First-principles data

HBr adsorbed on bare Si(111), with adatoms and rest atoms (2×2) (coverage 0.65 per nm², reacted: split into Br (on Si) and H (on Si), 1 Br-H bond opened) was studied in HSE06-D3//r2SCAN+rVV10 (remark: the same calculation in r2SCAN+rVV10 missed its lab check; other products may be lower), where its reactive adsorption energy from the gas (negative if exothermic) equals -2.81 eV.

Within r2SCAN meta-GGA, F on O's site in amorphous Ga-Zn oxide (Ga:Zn = 5:1) (at an O site originally bonded to Ga at 1.86 Å, Ga at 1.86 Å, Ga at 1.95 Å) (remark: a learned potential made the glass; not checked against measurements; one site in one model; one of its charges may have a lower form) is found to have a transition level below conduction band (+1/-1) of 0.00 eV.

a shorted capacitor of polar (Pca21) Hf0.5Zr0.5O2 (001) between Ti-ended TiN(111) electrodes (8 cation planes thick, ordered alloy, rock-salt TiN strained to fit the film, abrupt single-domain model, polarization counted from cubic fluorite, with 1/2 N added for each outermost cation at its top interface, at the top electrode) was studied in PBEsol on r2SCAN+rVV10 geometries (remark: the same calculation in r2SCAN+rVV10 missed its lab check; a band edge is near the Fermi level in r2SCAN+rVV10, so carriers may spill into the film; electrons in the film probably pin an interface's barrier; includes any change in the interface's bonding), where its change in the electron barrier on polarization switching (pointing away from the electrode minus toward it) equals 0.80 eV.

N substituting for Te in monoclinic Bi1 Sb1 Te3 (space group P2/m, #10) (ordered alloy, Wyckoff 2n, coordinated by 1 Sb and 2 Bi at an average distance of 3.04 Å) was studied in r2SCAN+rVV10 with HSE06 band edges (remark: this method missed its lab check), where its highest stable charge equals 0.00 e and its lowest stable charge equals -1 e.

Within r2SCAN on r2SCAN+rVV10 geometries, a Zr atom (in C9H17N2Zr; bonded to H, 2 N and 6 C, and to 3 O of the surface) of the adsorbed product of the step O-H* + ZrCp(NMe2)3 → O-Zr(C5H5)(NMe2)2* + HNMe2 on surface-hydroxylated m-HfO₂(001) (7.6 OH_br/nm²) (coverage = 0.95/nm2) (remark: the product may have lower forms) is found to have a Bader charge of Zr (ground state) of 2.40 e, a Bader charge of Zr (with the core hole, counting its charge) of 2.28 e and an adsorbate's gain of Bader electrons with the core hole (which overstates the charge transfer) of 0.38.

A Ga atom (neighbours O at 1.81, 1.85, 1.98 and 1.98 Å; nearest metal In at 2.90 Å; 4.48 Å from the defect) at an O vacancy holding one H (charge 0; as H on metal; the missing O was bonded to 1 In and 2 Ga; nearest metals Ga at 1.7 Å, Ga at 1.9 Å, Ga at 3.0 Å, Ga at 3.2 Å and In at 3.3 Å) in amorphous In-Ga-O with In:Ga = 1:2 was studied in HSE06 on r2SCAN geometries (remark: a learned potential made the glass; it may ionize in a larger cell; this form is never the stable one in HSE06), where its net s spin on the atom (in its PAW sphere) equals 0.057 electrons, its net p spin on the atom (in its PAW sphere) equals 0.064 electrons and its net d spin on the atom (in its PAW sphere) equals 0.014 electrons.

the reaction Rh(MeCp)(chd)* → Rh(cyclo[CH2CHCHCHCHCH])(MeCp)* + H* on Rh(211) precovered with 11.2 H per nm² (1.78 nm² cell, chd: 1,3-cyclohexadiene) was studied in optB88-vdW//rev-vdW-DF2 (remark: the same calculation in rev-vdW-DF2 missed its lab check on clean surfaces' barriers; the barrier may be too low, as DFT didn't follow the whole path; DFT didn't follow the whole path; the clean surface's value is doubtful; it binds differently on the clean surface), where its energy of the transition state less that on the clean surface, both relative to the gas equals 1.07 eV.

N3≡Ga• + OH near the polar-face Si₃N₄/Al₀.₂₅Ga₀.₇₅N interface (interface 1: metal-face Al₀.₂₅Ga₀.₇₅N(0001)/Si₃N₄, 0.6 Å into Al₀.₂₅Ga₀.₇₅N) was studied in HISS (remark: one site in one model; the site was built around H, so may be tight; a lower structure may be missing; the passivant also bonds to other atoms; its depth differs with its charge; not checked against measurements), where its passivation reaction energy (negative if exothermic) exchanging atoms with O2 molecules and H2 molecules (Fermi level at mid-gap of Al0.25Ga0.75N) equals -4.22 eV and its passivation reaction energy (negative if exothermic) from H2O, releasing 1/2 H2 (Fermi level at mid-gap of Al0.25Ga0.75N) equals -1.46 eV.

An O atom (bonded to 3 Ga at 1.80 to 2.03 Å) in amorphous Ga2O3 (defect-free, quenched sample 8) was studied in r2SCAN meta-GGA (remark: such values missed their lab check; a learned potential made the glass), where its quadrupole coupling C_Q of ¹⁷O equals 4.98 MHz and its field-gradient asymmetry η equals 0.52.

Within r2SCAN meta-GGA, interstitial C in HfN (space group Fm-3m) (most stable site, C takes a site of N and pushes that atom out, C next to 6 Hf and 1 N, host N displaced off the lattice sites) is found to have a shortest C-Hf distance of 2.13 Å, a shortest C-N distance of 2.20 Å and a distance of C from the nearest ideal N site (a vacated one) of 0.24 Å.

Within r2SCAN meta-GGA, an O atom (bonded to 2 In and 2 Zn; 2.85 Å from the defect) at an O vacancy holding one H (charge -1; as H on metal; the missing O was bonded to 4 Zn; nearest metals Zn at 1.8 Å, Zn at 1.8 Å, Zn at 2.0 Å, Zn at 2.1 Å and Zn at 2.9 Å) in amorphous In-Zn-O with In:Zn = 1:2 (remark: not checked against measurements; a learned potential made the glass; it may ionize in a larger cell; metals trap two of the electrons, and in HSE06 such forms are almost never as stable as charge +1; without the cell's charged background, about 0.2 eV higher per unit of positive charge; with the core hole its sign may differ) is found to have an initial-state O 1s binding-energy shift (relative to its element's mean in the defect-free film) of 0.22 eV and an initial-state O 1s binding-energy shift (relative to the same atom without the defect) of 0.05 eV.

Within DFT-LDA, a periodic stack of TiO₂ and ZrO₂ (100) layers sharing one rutile lattice (7 + 1 cation layers per period, relaxed at zero stress, P2/m, referred to the ideal rutile unit cell axes) (remark: not checked against measurements; the rutile cell can't hold a distortion that may lower it; functionals disagree on whether it's polar; undoped rutile TiO2 comes out much too soft) is found to have an ionic polarization from formal charges of 0.0 μC/cm².

Within PBEsol ΔSCF on HSE06 geometries, a Ge atom (bonded to 3 Si at 2.37 to 2.41 Å and 1 Ge at 2.44 Å; 3.8 Å from the defect's centre; 4.9 Å into the Si0.5Ge0.5 from the interface) at a Ge vacancy (charge -1; spin moment 1 μB; 2.1 Å into the Si0.5Ge0.5 from the interface) in a stack of pseudomorphic Si0.5Ge0.5 on Si(001) (remark: atoms' shifts narrowly missed their lab check; one small model of the interface) is found to have an initial-state part of the Ge 2p shift (relative to the same atom without the defect) of -0.23 eV and a final-state (screening) part of the Ge 2p shift (relative to the same atom without the defect) of -0.05 eV.

Within r2SCAN meta-GGA, an O atom (bonded to 2 Ga and 1 Zn; 2.37 Å from the defect) at interstitial H (charge -1; as a hydroxyl; nearest metals Ga at 2.4 Å, Ga at 2.6 Å, Zn at 2.7 Å, Ga at 2.8 Å and In at 3.0 Å) in amorphous In-Ga-Zn oxide (In:Ga:Zn = 1:4:1) (remark: not checked against measurements; a learned potential made the glass; it may ionize in a larger cell; metals trap two of the electrons, and in HSE06 such forms are almost never as stable as charge +1; without the cell's charged background, about 0.2 eV higher per unit of positive charge; with the core hole its sign may differ) is found to have an initial-state O 1s binding-energy shift (relative to its element's mean in the defect-free film) of -0.43 eV and an initial-state O 1s binding-energy shift (relative to the same atom without the defect) of -0.53 eV.

An O atom (bonded to 2 Si at 1.62 to 1.64 Å with an angle of 146°; 1.8 Å from the defect's centre; 2.6 Å into the amorphous SiO2 from the interface) at interstitial H (charge +1; 1.7 Å into the amorphous SiO2 from the interface) in a stack of m-HfO₂(001) on a-SiO₂ was studied in HSE06 hybrid DFT (remark: one small model of the interface), where its intrinsic-atomic-orbital (IAO) charge of O (ground state) equals -0.92 e.

A free-standing 1.91 nm thick (110) film of ZrSi2 (space group Cmcm) (32 atomic layers, both faces Si-terminated and cut 0.37 Å above the next Si layer) was studied in r2SCAN meta-GGA, where its relaxed interlayer spacing (layers 1 and 2 from the top) equals 0.313 Å, its relaxed interlayer spacing (layers 2 and 3 from the top) equals 1.012 Å and its relaxed interlayer spacing (layers 3 and 4 from the top) equals 0.329 Å.